Computed values

1. Ga$_3$CuSr (I4mm, No. 107): r²SCAN ρλ figure of merit for c-axis transport 15.75 10⁻¹⁶ Ω m²
2. InRh (R-3m, No. 166): PBEsol+DMFT largest screened d-shell local moment in the paramagnetic phase 0.071 μB, max. d-shell μ$_{inst}$ 1.139 μB, quasiparticle mass enhancement 1.137
3. SnGe (P-3m1, No. 164), +1.6% biaxial strain in the (0001) plane: WC+SOC N(E) within ~0.2 eV of E$_F$ 0.222 states/eV per atom, ⟨v$_F$⟩ 3.874 10⁵ m/s
4. Ni$_5$Mn (Cmmm, No. 65): DFT-LDA magnetic moment per atom 1.06 μ_B/atom
5. AlGeTe$_2$ (R-3m, No. 166): HSE theoretical energy gap 0.00 eV
6. Ge$_4$SeTe$_3$ (Cmmm, No. 65): GGA-PBEsol formation enthalpy -0.12 eV/atom
7. Ge$_7$Si (R3m, No. 160): r2SCANh+SOC theoretical energy gap 0.92 eV
8. W2GeP (P4mm): HSEsol N(E) within ~0.2 eV of E$_F$ 0.277 states/eV per atom, ⟨v$_F$⟩ 6.050 10⁵ m/s, G$_{Hill}$ 182.4 GPa, Hill-averaged Young's modulus 442.8 GPa, single-crystal elastic constant C11 452.2 GPa, single-crystal elastic constant C12 180.7 GPa